Calculated properties

Formula & System & Method & Remark & Internuclear distance of the fluorine-aluminum bond [Å] \\
\hline
fluorinated α-Al2O3(1-102), with 8.2 terminal F and 8.2 bridging F per nm² & surface F atom (bonded to Al; level with the surface's top heavy atom; one of 10 alike) & r²SCAN+rVV10 & the surface is metastable, as it has a lower form & 1.62 \\